Crystal	Space group	System	Functional	Remark	Result
zinc-blende InP	F-43m, no. 216	Ar at an interstitial site (Ar_i)	r²SCAN+rVV10	-	Bader charge on Ar for defect charge state q = 0 -0.14 e
chlorine adatom on oxygen-precovered iridium (111) (5.8 × 10¹⁴ O atoms/cm²)	-	1.03 nm² cell	RPBE//rev-vdW-DF2	the same calculation in rev-vdW-DF2 missed its lab check on clean surfaces	adsorption energy E_ads (negative = bound) -2.35 eV; change in adsorbate binding energy from the clean surface (positive = weakened, negative = strengthened) 0.21 eV
reaction MoH2Cp2* → MoH2(Cp)* + (Cp)* on Mo(110) precovered with 4.6 NH per nm²	-	1.75 nm² cell	harmonic transition-state theory on rev-vdW-DF2	this method missed its lab check on clean surfaces' barriers; may be too fast, as any rise to the separated fragments isn't counted	log₁₀ of the forward rate constant kf (s⁻¹) at 200 °C 10.0; log₁₀ of the forward rate constant kf (s⁻¹) at 300 °C 10.5; log₁₀ of the forward rate constant kf (s⁻¹) at 400 °C 10.9; log10 of the unblocked reaction probability per gas-surface encounter at 300 °C (no blocking by the layer) 0.0
single Ga dopant replacing a host atom 4.7 Å under the Al(111) surface	-	-	rev-vdW-DF2	-	height h of Ga above the top atoms of the bare surface -4.68 Å; shift of Ga from its lattice site 0.02 Å; Ga–Al nearest-neighbour distance 2.84 Å; Ga Bader charge -0.68 e; maximum host-atom displacement 0.02 Å
gaseous AuMe3(vtms)	-	vtms: vinyltrimethylsilane	PBE0-D3(BJ)	-	electric dipole moment 2.35 D; energy of the highest occupied molecular orbital -6.45 eV; calculated E_LUMO − E_HOMO 5.69 eV; zero-point vibrational energy (ZPVE) 698.7 kJ/mol; S°(298 K) 565 J/(mol K); harmonic vibrational frequency of the most intense IR band 870 cm^-1
the gas-phase dissociation FeF⁻ → Fe⁻ + F	-	-	ωB97M-V//ωB97X-D3(BJ)	not checked against measurements; unsure, as CCSD(T) disagrees	dissociation energy at 0 K 5.92 eV
BMe3 adsorbed on hydroxylated anatase TiO2(001), with 4.7 terminal OH per nm²	-	coverage 0.78 per nm², intact	rev-vdW-DF2//r²SCAN+rVV10	not checked against measurements; the real surface's reconstruction is left out	adsorption energy (negative if bound) -0.42 eV
unsupported 5-cation-layer Hf0.5Zr0.5O2 (111) slab cleaved from the monoclinic P21/c phase	-	Hf and Zr in alternate planes, 1×2 cell, bare	r²SCAN+rVV10	this method missed its lab check	interlayer relaxation between cation layers 1 and 2 relative to the bulk (numbered from the surface, averaged over both faces) -0.2 %; interlayer relaxation between cation layers 2 and 3 relative to the bulk (numbered from the surface, averaged over both faces) 0.2 %
H at the coincidence interface of Ru(0001) with β-Si3N4(0001)	-	one solute atom per 1.58 nm², matched at 25:3 surface cells, rotated by 30°, Si3N4 strained by 2.6% and 2.6%	PBEsol	the same calculation in r2SCAN missed its lab check; an idealized interface, with no sites tried inside the Si3N4; includes a transfer of charge that parted faces wouldn't have	ΔW_sep per solute atom (Rice-Wang), solute on the Si3N4 fracture surface, negative for embrittlement -0.45 eV
CH3O(ads) on Co(0001)	-	0.85 nm² cell	rev-vdW-DF2	-	eΦ at an adsorbate coverage of 4.7 per nm² 3.36 eV; Bader net charge per adsorbed species (mean) at 4.7/nm² -0.58 e; eΦ at an adsorbate coverage of 5.9 per nm² 3.16 eV; Bader net charge per adsorbed species (mean) at 5.9/nm² -0.59 e; eΦ at an adsorbate coverage of 7.1 per nm² 2.98 eV; Bader net charge per adsorbed species (mean) at 7.1/nm² -0.59 e
the reaction Ru(cymene)(tmm)* → Ru(cymene)* + tmm* on Ru(0001)	-	cymene: p-cymene, tmm: trimethylenemethane	harmonic transition-state theory on optB88-vdW//rev-vdW-DF2	the same calculation in rev-vdW-DF2 missed its lab check on barriers; the path may rise further; only an estimate, as no saddle converged	log₁₀ of the forward rate constant kf (s⁻¹) at 200 °C 0.3; log₁₀ of the forward rate constant kf (s⁻¹) at 300 °C 2.5; log₁₀ of the forward rate constant kf (s⁻¹) at 400 °C 4.1; log10 of the site-normalized backward rate constant in s⁻¹ at unit coverages, 300 °C -24.3; log10 of the reactive sticking coefficient at 300 °C -0.5
gas-phase dissociative ionization e⁻ + MgCl(OEt) → Mg(OEt)⁺ + Cl + 2 e⁻	-	-	r²SCAN-D4//ωB97X-D3(BJ)	not checked against measurements	0 K thermochemical threshold energy 12.06 eV